In2O3 with an amorphous structure, In atom (with a share of the trapped electrons; neighbours O at 2.15, 2.20, 2.20, 2.27 and 2.37 Å; nearest metal In at 2.82 Å; 2.1 Å from the defect) at an O vacancy with one H 2.6 Å away (charge -1; as H on metal; the missing O was bonded to 4 In; the metals nearest to the vacant site are In at 1.8 Å, In at 2.1 Å, In at 2.3 Å, In at 3.0 Å and In at 3.9 Å) / LAK ΔSCF on r2SCAN geometries (remark: not checked against measurements; a learned potential made the glass; it may ionize in a larger cell; metals trap two of the electrons, and in HSE06 such forms are almost never as stable as charge +1; without the cell's charged background, about 0.2 eV higher per unit of positive charge) / core-level In 3d binding-energy shift (relative to its element's mean in the defect-free film) -0.13 eV
amorphous indium zinc oxide with an atomic In:Zn ratio of 5:1, In atom (with a share of the trapped electrons; neighbours O at 2.10, 2.17 and 2.24 Å; nearest metal In at 2.78 Å; 3.39 Å from the defect) at an O vacancy holding one H (charge -1; as H on metal; the missing O was bonded to 3 In; nearest metals In at 1.9 Å, In at 2.0 Å, In at 3.4 Å, In at 3.5 Å and Zn at 3.5 Å) / LAK ΔSCF on r2SCAN geometries (remark: not checked against measurements; a learned potential made the glass; it may ionize in a larger cell; metals trap two of the electrons, and in HSE06 such forms are almost never as stable as charge +1; without the cell's charged background, about 0.2 eV higher per unit of positive charge) / core-level In 3d binding-energy shift (relative to its element's mean in the defect-free film) -0.28 eV
amorphous indium gallium oxide with an atomic In:Ga ratio of 3:1, In atom (neighbours O at 2.09, 2.10, 2.11, 2.14, 2.19 and 2.63 Å; nearest metal In at 3.22 Å; 3.15 Å from the defect) at interstitial H (charge +1; as a hydroxyl; nearest metals Ga at 2.5 Å, In at 2.5 Å, In at 2.6 Å, In at 2.6 Å and In at 3.1 Å) / r2SCAN ΔSCF (remark: not checked against measurements; a learned potential made the glass; without the cell's charged background, about 0.2 eV higher per unit of positive charge) / core-level In 3d binding-energy shift (relative to its element's mean in the defect-free film) 0.04 eV
amorphous indium gallium oxide with an atomic In:Ga ratio of 1:1, In atom (neighbours O at 2.13, 2.15, 2.16, 2.17, 2.19 and 2.31 Å; nearest metal Ga at 2.95 Å; 2.83 Å from the defect) at interstitial H (charge +1; as a hydroxyl; nearest metals Ga at 2.5 Å, In at 2.6 Å, Ga at 2.6 Å, Ga at 2.7 Å and In at 2.8 Å) / r2SCAN ΔSCF (remark: not checked against measurements; a learned potential made the glass; includes a lasting rearrangement of the glass; without the cell's charged background, about 0.2 eV higher per unit of positive charge) / core-level In 3d binding-energy shift (relative to its element's mean in the defect-free film) 0.32 eV
amorphous HfO2 film on amorphous InGaZnO4, In atom (bonded to 5 O at 2.03 to 2.29 Å; 2.7 Å from the defect's centre; 1.3 Å into the amorphous InGaZnO4 from the interface) at an O vacancy (charge +2; 2.4 Å into the amorphous InGaZnO4 from the interface) in a stack / PBEsol ΔSCF on HSE06 geometries (remark: atoms' shifts narrowly missed their lab check; one small model of the interface; includes a wider rearrangement of the stack; atoms move off their sites) / core-level In 3d binding-energy shift (relative to the same atom without the defect) 0.48 eV / initial-state part of the In 3d shift (relative to the same atom without the defect) 0.49 eV / final-state (screening) part of the In 3d shift (relative to the same atom without the defect) -0.01 eV
amorphous In-Ga-Zn-O (In:Ga:Zn = 3:2:1), In atom (neighbours O at 2.11, 2.19, 2.19, 2.19 and 2.25 Å; H at 1.89 Å; nearest metal Ga at 3.07 Å; 1.89 Å from the defect) at an O vacancy holding one H (charge -1; as H on metal; the missing O was bonded to 2 In and 1 Ga; nearest metals In at 1.9 Å, In at 2.1 Å, Ga at 2.4 Å, Ga at 3.3 Å and Ga at 3.4 Å) / LAK ΔSCF on r2SCAN geometries (remark: not checked against measurements; a learned potential made the glass; it may ionize in a larger cell; metals trap two of the electrons, and in HSE06 such forms are almost never as stable as charge +1; without the cell's charged background, about 0.2 eV higher per unit of positive charge) / core-level In 3d binding-energy shift (relative to its element's mean in the defect-free film) -0.31 eV
amorphous In-Ga-Zn-O (In:Ga:Zn = 10:1:1), In atom (with a share of the trapped electrons; neighbours O at 2.06, 2.15, 2.30 and 2.40 Å; H at 1.75 Å; nearest metal Ga at 3.24 Å; 1.75 Å from the defect) at an O vacancy with one H 2.7 Å away (charge -1; as H on metal; the missing O was bonded to 3 In; the metals nearest to the vacant site are Ga at 1.6 Å, In at 2.1 Å, In at 2.1 Å, In at 2.2 Å and In at 3.9 Å) / HSE06 ΔSCF on r2SCAN geometries (remark: not checked against measurements; a learned potential made the glass; it may ionize in a larger cell; metals trap two of the electrons, and in HSE06 such forms are almost never as stable as charge +1; without the cell's charged background, about 0.2 eV higher per unit of positive charge) / core-level In 3d binding-energy shift (relative to its element's mean in the defect-free film) -0.07 eV
amorphous In-Ga-Zn-O (In:Ga:Zn = 5:1:3), In atom (neighbours O at 2.04, 2.07, 2.08, 2.29 and 2.35 Å; nearest metal Zn at 3.09 Å; 2.56 Å from the defect) at an O vacancy (charge +2; the missing O was bonded to 2 In and 2 Zn; nearest metals In at 2.1 Å, Zn at 2.4 Å, In at 2.6 Å, Zn at 2.8 Å and Zn at 2.8 Å) / HSE06 ΔSCF on r2SCAN geometries (remark: not checked against measurements; a learned potential made the glass; includes a lasting rearrangement of the glass; without the cell's charged background, about 0.2 eV higher per unit of positive charge) / core-level In 3d binding-energy shift (relative to its element's mean in the defect-free film) -0.05 eV